PdNiGe in P4/nmm, +0.75% biaxial strain in the (110) plane; PET-OMAD-S (machine-learned potential); lowest ω_opt(Γ) (< 0 if imaginary) 84.29 1/cm
In₃AuP₄ in I4̄2m, tetragonal; r2SCAN; lowest ω_opt(Γ) (< 0 if imaginary) 57.22 1/cm
SnCo₃Ge₂ in P6/mmm, hexagonal; HSEsol; lowest ω_opt(Γ) (< 0 if imaginary) 104.3 1/cm
Na3Sr3AsSb2 in P-62m, on the lattice of Na3Ba3AsSb2; rVV10; lowest ω_opt(Γ) (< 0 if imaginary) 62.37 1/cm